Calculated properties

| Compound | Symmetry | System | Theory | Remark | Result |
|---|---|---|---|---|---|
| ordered Si<sub>0.75</sub>Ge<sub>0.25</sub> | P-4m2 | - | HSE03 | - | computed bandgap 0.8 eV |
| ordered NbAs<sub>0.5</sub>P<sub>0.5</sub> | Imm2 | (010)-oriented surface, film 5.1 angstroms in thickness | r²SCAN | - | average DOS within approximately ±0.2 eV of the Fermi level 0.781 states/eV per atom |
| SnSi3CGe3 | Cm | (010) surface, 11.4 Å film | BLYP | doubtful: it includes the strain energy of another functional's geometry | specific surface energy 0.8 J/m² |
| HfZrTi<sub>2</sub>Si<sub>8</sub> | Cm | Ta substitutional on Ti, 25% Ta doping | r²SCAN | - | length of lattice vector a 7.196 Å; b-axis lattice constant 7.227 Å; c 7.330 Å; mean dopant–neighbour distance over the 10 closest atoms 2.699 Å; relative change in volume per atom 0.348 % |